Calculations on a surface O atom (bonded to Si, and to Mo of the adsorbate; accepting an H bond from O; 0.6 Å below the adsorbate-free surface's top heavy atom) beside the adsorbed product of the step O-H* + O-Mo(NtBu)2(NMe2)* → (O)2Mo(NtBu)2* + HNMe2 (earlier: Mo(NtBu)2(NMe2)2 binds at O-H and loses NMe2 as HNMe2) on a-SiO$_2$ with OH coverage of 4.1 nm⁻² (surface coverage 0.69 nm⁻²) with r2SCAN+rVV10 (remark: one small patch, and a learned potential made the glass; the surface is metastable, as it has a lower form; the product may have lower forms) yield a d(O–Si) of 1.62 Å, an oxygen–molybdenum bond distance to the adsorbate of 1.98 Å and a H···A hydrogen-bond length (accepted from O) of 1.98 Å.